Calculated properties

r2SCAN+U run on V3O4F2 in P-1, No. 2 finished: average Bader volume per V atom = 7.7 Å3, average Bader volume per O atom = 12.4 Å3, average Bader volume per F atom = 11.6 Å3
r2SCAN+U run on Fe3Cr2Ti(PO4)6 in P1, No. 1 finished: electron m* at 3° relative to the c axis = 3.7 m_e, electron effective mass at 23° from the normal to the bc plane = 20 m_e, electron effective mass at 5° from the normal to the ac plane = 45 m_e
r2SCAN run on Cs2LiPdF6 in C2/m finished: net magnetization = 0.10 μB/atom
r2SCAN run on Mg-Ni-Zn compound Mg2Ni2Zn in Immm, No. 71 finished: maximum ρλ over the transport axes = 12.8 ×10⁻¹⁶ Ω m²
r2SCAN shifted to the HSE06 gap run on barium titanium oxide BaTiO3 in P-3m1, No. 164 finished: index of refraction at 589 nm for light polarized perpendicular to the c-axis = 2.29, c-axis refractive index at 589 nm = 2.33 [experiment: BaTiO3 (tetragonal, P4mm): refractive index 2.437 (in the basal plane, 303 K, typical value), refractive index 2.365 (along c, 303 K, typical value)]
r2SCAN run on KAu(SO4)2 in C2/c, No. 15 finished: incompressibility = 25 GPa
r2SCAN run on ytterbium palladium fluoride YbPdF4 in I4/mcm, No. 140 finished: electric field gradient (EFG) Vzz at fluorine nuclei = -5.36 ×10²¹ V/m², EFG asymmetry (F) = 0.71
r2SCAN+rVV10 run on KAgIBr6 in P1, No. 1 finished: volume per atom = 32.3 Å³ per atom
r2SCAN+rVV10 run on TaNb2Te4S2 in P3m1, No. 156 finished: DOS at the Fermi level (SOC included) = 0.58 per eV per atom
r2SCAN+rVV10 run on cesium protactinium uranium selenide Cs3PaU2Se6 in C2/m, No. 12 finished: volume per atom = 33.0 Å³ per atom
r2SCAN shifted to the HSE06 gap run on gallium ruthenium fluoride GaRuF6 in R-3, No. 148 finished: lowest photon energy with direct absorption coefficient α_dir ≥ 1 μm⁻¹ = 2.85 eV, theoretical E_onset − Eg = 0.05 eV, lowest photon energy with direct absorption coefficient α_dir ≥ 10 μm⁻¹ = 4.52 eV, absorption coefficient at 589 nm from direct transitions = 0.00 per μm, η_max of an ideal 0.5 μm thick solar cell (direct transitions only) = 2.2 %
r2SCAN run on Co2PtSn4 in R-3m finished: volume per atom = 18.9 Å³ per atom
r2SCAN+rVV10 run on thallium silver neptunium selenide TlAgNpSe3 in Cmcm, No. 63, 237Np Mössbauer resonance finished: Np isomer shift δ (vs. NpAl2) = 3 mm/s
r2SCAN run on Pt-Au-Ga compound Pt2AuGa2 in P4/mbm, No. 127 finished: occupation n_4p per Ga atom = 2.3, occupied Ga 4p band center relative to the Fermi level = -4.84 eV
r2SCAN+rVV10 run on Ag4GeTe3 in Cc, No. 9 finished: hole effective mass along [101] = 0.39 m_e, mh* (∥ b) = 0.66 m_e, hole effective mass along a direction 20° from [10−1] = 0.78 m_e
r2SCAN+U run on VO2Te in C2/m, No. 12 finished: reflectance at 450 nm = 58 %, reflectance at 550 nm = 59 %, reflectance at 633 nm = 60 %, reflectance at 650 nm = 60 %
r2SCAN shifted to the HSE06 gap run on Na3OsO5 in P3121 finished: long-wavelength refractive index = 2.09, clamped-ion dielectric permittivity ε(∞) = 4.35, long-wavelength refractive-index anisotropy = 0.106, birefringence at 589 nm = 0.452, lowest photon energy with direct absorption coefficient α_dir ≥ 1 μm⁻¹ = 1.99 eV, theoretical E_onset − Eg = 0.01 eV
r2SCAN+rVV10 run on Pb6O4(BO3)(NO3) in Pmmn finished: magnitude of the N quadrupole coupling constant = 0.188 MHz, highest N NQR frequency = 0.171 MHz
r2SCAN run on Mn-Pd-In compound MnPd12In3 in P4/mmm, No. 123 finished: incompressibility = 161 GPa
r2SCAN run on SrPtGeSi in Cmcm, No. 63 finished: average Bader volume per Sr atom = 18.1 Å3, average Bader volume per Pt atom = 25.9 Å3, average Bader volume per Ge atom = 25.8 Å3, average Bader volume per Si atom = 13.0 Å3
r2SCAN shifted to the HSE06 gap run on manganese scandium plutonium oxide MnSc2PuO8 in Cmmm, No. 65 finished: index of refraction along a at a wavelength of 589 nm = 2.65, refractive index for 589 nm light polarised parallel to the b-axis = 2.48, c-axis refractive index at 589 nm = 3.16
r2SCAN run on SrMg4Ge3 in P4/mmm finished: 11 component of the elastic stiffness tensor in Voigt notation = 119 GPa, 12 component of the elastic stiffness tensor in Voigt notation = 14.6 GPa, 13 component of the elastic stiffness tensor in Voigt notation = 26.2 GPa, 33 component of the elastic stiffness tensor in Voigt notation = 110 GPa, 44 component of the elastic stiffness tensor in Voigt notation = 44.1 GPa, 66 component of the elastic stiffness tensor in Voigt notation = 35.7 GPa
r2SCAN+rVV10 run on o'-P2O5 in Pnma, No. 62 finished: formation energy per atom = -2.16 eV per atom [experiment: P4O10 (hexagonal, R3c): formation enthalpy -3010 kJ/mol, or -2.228 eV/atom (298 K)]
r2SCAN run on tantalum iridium carbide Ta4IrC2 in Cmcm, No. 63 finished: DOS at the Fermi level (SOC included) = 0.49 per eV per atom, spin-orbit-corrected cohesive energy E_coh = 8.04 eV per atom
r2SCAN run on Sc-Hf-Zn compound Sc2HfZn6 in P6/mmm, No. 191 finished: unscreened Drude plasma energy = 4.68 eV, smallest principal value of unscreened ħω_p = 3.82 eV, lowest plasmon energy = 14.41 eV, localized surface plasmon resonance quality factor −ε1/ε2 at 633 nm = 0.41, solar-weighted absorptance of an optically thick sample = 42 %, fraction of daylight transmitted by a 10-nm-thick film = 39 %
r2SCAN+rVV10 run on Sr-Sn-Bi compound Sr2Sn2Bi in Cmmm, No. 65 finished: reflectance at 450 nm = 47 %, reflectance at 550 nm = 50 %, reflectance at 633 nm = 44 %, reflectance at 650 nm = 43 %
r2SCAN run on Zr-Pd-Au-Ga compound ZrPdAuGa in F-43m, No. 216 finished: unscreened Drude plasma energy = 5.09 eV, lowest plasmon energy = 13.41 eV, localized surface plasmon resonance quality factor −ε1/ε2 at 633 nm = 0.21, solar-weighted absorptance of an optically thick sample = 45 %, fraction of daylight transmitted by a 10-nm-thick film = 30 %, mean imaginary dielectric constant ε₂ due to interband transitions at wavelengths of 800 to 2500 nm = 23
r2SCAN run on rubidium thallium fluoride Rb5TlF6 in C2/m, No. 12 finished: hole effective mass along a direction 4° from [10−1] = 4.2 m_e, mh* (∥ b) = 18 m_e, hole effective mass along a direction 4° from [101] = 18 m_e
r2SCAN run on lanthanum rhodium tin germanide La2Rh4Sn3Ge in P-4m2, No. 115 finished: maximum ρλ over the transport axes = 42.1 ×10⁻¹⁶ Ω m²
r2SCAN+U run on MnFeO(BO3) in Pnma, No. 62 finished: electric field gradient (EFG) Vzz at manganese nuclei = 2.19 ×10²¹ V/m², EFG asymmetry (Mn) = 0.32, magnitude of the Mn quadrupole coupling constant = 17.5 MHz, highest Mn NQR frequency = 5.15 MHz, electric field gradient (EFG) Vzz at iron nuclei = 5.16 ×10²¹ V/m², EFG asymmetry (Fe) = 0.40
r2SCAN+rVV10 shifted to the HSE06 gap run on NaAuI6 in P-1 finished: theoretical E_onset − Eg = 0.05 eV, lowest photon energy with direct absorption coefficient α_dir ≥ 10 μm⁻¹ = 1.68 eV, absorption coefficient at 589 nm from direct transitions = 36 per μm, η_max of an ideal 0.5 μm thick solar cell (direct transitions only) = 28.9 %
r2SCAN+rVV10 run on C17H15NO in P-1, No. 2 finished: conduction-band density-of-states effective mass = 5.2 m_e, Nc at 300 K = 3e+20 per cm³, energy distance from the lowest conduction band to the next = 0.11 eV, hole effective mass = 13 m_e, density of states effective mass of holes = 9.5 m_e, effective density of states in the valence band at 300 K = 7.3e+20 per cm³